Q: What does RPBE on r2SCAN+rVV10 geometries give for a shorted metal-ferroelectric-metal structure of Pca2_1 ZrO₂(001) with W(110) as top and bottom electrodes (8 cation planes thick, bcc W strained to fit the film, abrupt single-domain model, polarization counted from cubic fluorite, with 1/2 N added for each outermost cation at its top interface) (remark: not checked against measurements; such voltages were far off in lab checks, mostly with the wrong sign)?
A: The built-in voltage (top electron barrier minus bottom, at zero displacement field) is -0.21 V.

Task: estimate the PBEsol on r2SCAN+rVV10 geometries result for a ferroelectric Pca2_1 Hf₀.₅Zr₀.₅O₂(001) film sandwiched between Ti-terminated TiN(111) electrodes under short-circuit conditions (8 cation planes thick, ordered alloy, rock-salt TiN strained to fit the film, abrupt single-domain model, polarization counted from cubic fluorite, with 1/2 O removed and 1/2 N added for each outermost cation at its top interface) (remark: not checked against measurements; such voltages were far off in lab checks, mostly with the wrong sign).
Answer: built-in voltage (top electron barrier minus bottom, at zero displacement field) 0.13 V

Q: What does r2SCAN+rVV10 give for a shorted metal-ferroelectric-metal structure of Pca2_1 ZrO₂(111) with Ru(0001) as top and bottom electrodes (6 cation planes thick, hcp Ru strained to fit the film, abrupt single-domain model, polarization counted from cubic fluorite, with 1/2 O removed and 1/2 N added for each outermost cation at its top interface) (remark: not checked against measurements; such voltages were far off in lab checks, mostly with the wrong sign)?
A: The built-in voltage (top electron barrier minus bottom, at zero displacement field) is -0.22 V.

Task: estimate the r2SCAN+rVV10 result for a shorted capacitor of wurtzite AlN (0001) between Ti-ended TiN(111) electrodes (8 cation planes thick, rock-salt TiN strained to fit the film, abrupt single-domain model, with 2/3 N added for each outermost cation at its top interface) (remark: not checked against measurements; an electrode reconstructed; such voltages were far off in lab checks, mostly with the wrong sign).
Answer: built-in voltage (top electron barrier minus bottom, at zero displacement field) 0.72 V